Simulation summary

* Al4PAsSb2 (No. 156), (11-20) surface, 6.2 Å thick: GGA-PBEsol electron affinity (EA) 4.6 eV
* GaAl2B2As5 (R3m), (11-20) surface, 3.8 Å film: GGA-PBEsol electron affinity (EA) 4.3 eV
* CdAlSbS (No. 160), (11-20) surface, 8.5 Å thick: GGA-PBEsol electron affinity (EA) 3.9 eV
* Ra2AsI (No. 166), (11-20) surface, 7.4 Å thick: r²SCAN+D3(BJ)-ATM electron affinity (EA) 2.3 eV
* LaCrF6 (No. 225), (001) surface, 8.4 Å thick: PBEsol+U electron affinity (EA) 4.5 eV
* Cs3Rb3Bi2 (P3m1), (11-20) surface, 16.1 Å film: HSE (remark: doubtful) electron affinity (EA) 2.1 eV
* Ba2SrCl6 (Immm), (100) surface, 10.1 Å film: HSE electron affinity (EA) 1.2 eV
* Mg2CdZnO4 (No. 156), (11-20) surface, 6.7 Å thick: HSE electron affinity (EA) 3.4 eV
* rubidium hexaiodopalladate(IV) (Rb2PdI6) (No. 225), (111) surface, 12.8 Å thick: HSE electron affinity (EA) 5.2 eV
* ZnAl4As4Se (No. 160), (11-20) surface, 8.0 Å thick: HSE electron affinity (EA) 3.9 eV
* Pb5Se2Te3 (Immm), (100) surface, 8.9 Å film: HSE (remark: doubtful: the cells may differ in a second way, such as a distortion that only some of them made, so their differences needn't come from the stated change) electron affinity (EA) 3.6 eV
* NaAlAsO4F (No. 15), (010) surface, 8.5 Å thick: r²SCAN electron affinity (EA) 4.1 eV